{"formula": "ordered Sr0.5Ca0.5Si2", "sg": "#119", "xc": "HSE03+SOC", "computed VBM–CBM gap [eV]": 0.0}
{"formula": "Al3Co2RhHf3", "case": "film with its surfaces parallel to the (10-10) planes, roughly 12 angstroms thick, using the ordered phase's crystallographic axes, outermost hafnium atoms replaced by zirconium", "xc": "HSE", "computed VBM–CBM gap [eV]": 0.0}
{"formula": "(101)-oriented GaZn4Ca5 surface", "sg": "#123", "case": "14.2 Å thick", "xc": "HSE", "computed VBM–CBM gap [eV]": 0.0}
{"formula": "(110)-oriented IrTaHf2 surface", "sg": "#123", "case": "9.2 Å thick", "xc": "DFT-LDA", "computed VBM–CBM gap [eV]": 0.0}
{"formula": "(110)-oriented Ru5Hf4Y surface", "sg": "#123", "case": "6.9 Å thick", "xc": "HSE", "computed VBM–CBM gap [eV]": 0.0}
{"formula": "ordered Ta0.25Nb0.75Ru3", "sg": "#229", "xc": "HSE", "computed VBM–CBM gap [eV]": 0.0}
{"formula": "Zn3MgSrO5", "sg": "#8", "xc": "HSE", "computed VBM–CBM gap [eV]": 3.2}
{"formula": "NiCoY6Te2", "sg": "#6", "xc": "HSE", "computed VBM–CBM gap [eV]": 0.0}
{"formula": "Ag2AlBO4", "sg": "I-4", "case": "(100) surface, 12.0 Å film", "xc": "HSE12s", "computed VBM–CBM gap [eV]": 2.5}
{"formula": "(110)-oriented YMg3Ca2 surface", "sg": "#123", "case": "8.1 Å thick", "xc": "HISS", "computed VBM–CBM gap [eV]": 0.0}
{"formula": "SnPt3S4Se4", "sg": "Cm", "case": "sheet, 1 layer", "xc": "rVV10", "computed VBM–CBM gap [eV]": 1.0}
{"formula": "(001)-oriented BiScO3 surface", "sg": "#14", "case": "15.0 Å thick", "xc": "HSE", "computed VBM–CBM gap [eV]": 4.1}
{"formula": "Ni7Mo", "sg": "#38", "xc": "HSE", "computed VBM–CBM gap [eV]": 0.0}
{"formula": "(001)-oriented RhMoTi3 surface", "sg": "#63", "case": "8.8 Å thick", "xc": "HSE", "computed VBM–CBM gap [eV]": 0.0}
{"formula": "Cs2KInCl6", "sg": "Fm-3m", "case": "(110) surface, 7.7 Å film", "xc": "HSEsol+SOC", "computed VBM–CBM gap [eV]": 4.9}
{"formula": "(001)-oriented CuZr2Si4 surface", "sg": "#63", "case": "3.7 Å thick", "xc": "HSE", "computed VBM–CBM gap [eV]": 0.0}
{"formula": "(010)-oriented In2F3 surface", "sg": "#12", "case": "8.6 Å thick", "xc": "r²SCAN", "computed VBM–CBM gap [eV]": 1.6}
{"formula": "(11-20)-oriented GaAu2Sr surface", "sg": "#194", "case": "11.3 Å thick", "xc": "r²SCAN", "computed VBM–CBM gap [eV]": 0.0}
{"formula": "(100)-oriented MnV2Ti surface", "sg": "#71", "case": "4.4 Å thick", "xc": "DFT-LDA", "remark": "doubtful", "computed VBM–CBM gap [eV]": 0.0}
{"formula": "Mg2ZnN2", "sg": "C2/m", "xc": "rev-vdW-DF2", "computed VBM–CBM gap [eV]": 0.7}
{"formula": "(110)-oriented Ca4O3F2 surface", "sg": "#12", "case": "12.6 Å thick", "xc": "r²SCAN", "computed VBM–CBM gap [eV]": 2.8}
{"formula": "(110)-oriented Al4Ru5Cr surface", "sg": "#123", "case": "8.4 Å thick", "xc": "r2SCAN+rVV10", "computed VBM–CBM gap [eV]": 0.0}
{"formula": "Al2Ga3NP4", "sg": "C2", "xc": "HSE", "computed VBM–CBM gap [eV]": 2.3}
{"formula": "(110)-oriented ordered Ba0.5Sr0.25Ca0.25 surface", "sg": "#216", "case": "6.6 Å thick", "xc": "HSE", "computed VBM–CBM gap [eV]": 0.0}
{"formula": "AlAuS2", "sg": "#15", "xc": "rev-vdW-DF2", "computed VBM–CBM gap [eV]": 0.8}
{"formula": "Mn4FePtNi4", "sg": "P4/m", "xc": "HSE", "computed VBM–CBM gap [eV]": 0.0}
{"formula": "BiSnInMg", "sg": "#99", "xc": "GGA-PBEsol", "computed VBM–CBM gap [eV]": 0.0}
{"formula": "NbNaK2Se4", "case": "film with its surfaces parallel to the (100) planes, roughly 12 angstroms thick, using the ordered phase's crystallographic axes, outermost selenium atoms replaced by tellurium", "xc": "HISS+SOC", "computed VBM–CBM gap [eV]": 2.3}
{"formula": "(001)-oriented Ba5Sb4 surface", "sg": "#64", "case": "4.5 Å thick", "xc": "GGA-PBEsol", "computed VBM–CBM gap [eV]": 0.7}
{"formula": "magnesium azide", "sg": "#70", "xc": "B1WC", "computed VBM–CBM gap [eV]": 5.6}
{"formula": "ZnLaCa", "sg": "#107", "xc": "GGA-PBEsol", "computed VBM–CBM gap [eV]": 0.0}
{"formula": "ReWTaS6", "sg": "#8", "case": "free-standing 2D crystal, 1L", "xc": "HSE12s+SOC", "computed VBM–CBM gap [eV]": 1.5}